Simulation summary

Calculations on GeMnV₆ in Pm3̄, No. 200 with DFT-r2SCAN yield a density of 6.87 g/cm³, an energy above competing phases of 28 meV/atom, a cohesive energy of 4.62 eV/atom and a states at Fermi level of 0.76 per eV per atom.
Calculations on CsAu2Sn2 in I4/mmm with DFT-r2SCAN yield a density of 8.03 g/cm³, an energy above competing phases of 79 meV/atom, a cohesive energy of 3.03 eV/atom and a states at Fermi level of 0.41 per eV per atom.
With DFT-HSE06, we obtain for MgIn₂Te₄ (magnesium indium telluride) in I4̄, No. 82 a calculated band gap of 2.05 eV.
With r2SCAN's bands fitted to HSE06's (with spin-orbit coupling), we obtain for GeTe₄Zn₂ in I4̄2m, No. 121 a band gap of the bands used, in HSE06 with spin-orbit coupling of 0.88 eV.
Calculations on Au₃Te₄Ti in P2/m, No. 10 with r2SCAN+rVV10 yield a volume of 26.2 Å³ per atom.
Calculations on the (101) surface plane of CoFeHo in Imma, No. 74 with DFT-r2SCAN yield a surface energy of 1.69 J/m².
With r2SCAN+rVV10, for the best-conducting or the mean polarisation, we obtain for SbSe₃Sn in R3m, No. 160 (wavelength: 633, thickness: 10) (remark: above a zero of ε1 at 0.49 eV that is too damped to count) an energy of the lowest plasmon for the best-conducting or the mean polarisation of 17.36 eV.
Calculations on Cu₂Mn₃O₈Zn in P4₃32, No. 212 with r2SCAN+U yield a calculated band gap of 0.54 eV.